When Ru₇In₃ (No. 12) is calculated with PET-OMAD-S (machine-learned potential), the energy of formation is 0.31 eV/atom.

We ran PBEsol on UIrSb (No. 216) and found that its energy of formation is -0.31 eV/atom.

We ran SevenNet-0 (machine-learned potential) on Zr₅Ni₃ (No. 123) and found that its energy of formation is -0.25 eV/atom.

We ran r²SCAN on Pb2In2O5 (Immm) and found that its energy of formation is -1.06 eV/atom.

We ran TPSS on In3Ga3NSb5 (Pmm2) (remark: doubtful: it includes the strain energy of another functional's geometry) and found that its energy of formation is 0.18 eV/atom.

When RuSn₂ (No. 123) is calculated with HSE06 (remark: doubtful: it includes the strain energy of another functional's geometry), the energy of formation is -0.20 eV/atom.

When RuGe₃O₈ (No. 71) is calculated with LDA (remark: doubtful: it includes the strain energy of another functional's geometry), the energy of formation is -1.83 eV/atom.

We ran PBEsol on Ti₂RuNi₂Si₅ (No. 123) and found that its energy of formation is -0.52 eV/atom.

We ran MACE-MPA-0 (machine-learned potential) on Mn₂CoZn (No. 216) (remark: not the ground state) and found that its energy of formation is 0.03 eV/atom.

We ran HSE06 on Ti₂IrAl₅ (No. 12) and found that its energy of formation is -0.48 eV/atom.

We ran PET-OMat-S (machine-learned potential) on Sn₃Cd₄SeTe₆ (No. 12) and found that its energy of formation is -0.31 eV/atom.

We ran r2SCAN+rVV10 on TaNi₂Al₅ (No. 139) and found that its energy of formation is -0.49 eV/atom.